Computed values

formula  system  theory  remark  Fermi energy, from the orthorhombic Hf<sub>0.5</sub>Zr<sub>0.5</sub>O<sub>2</sub> VBM, at which charge states +1 and 0 are equally stable [eV]
single oxygen vacancy near the interface between (100)-oriented orthorhombic Hf<sub>0.5</sub>Zr<sub>0.5</sub>O<sub>2</sub> and the amorphous SiO<sub>2</sub> beneath it  1.9 Å into the a-SiO<sub>2</sub> from interface 1  r2SCAN  one site in one model; a metastable level in HSE06; the same calculation in HSE06 missed its lab check  0.33